DFT results

1. scandium aluminate perovskite (space group Pnma, orthorhombic), Mo_Al, 1 in every 8 substituted: r²SCAN+rVV10 calculated E_LUMO − E_HOMO 1.744 eV
2. RbSO4F (space group P-1, triclinic), N_O (site 4 of 4), 1 in every 16 substituted: PBE0 calculated E_LUMO − E_HOMO 4.796 eV, net magnetic moment of the simulation cell (spin only) 1 Bohr magnetons, largest local magnetic moment (spin contribution) 0.489 Bohr magnetons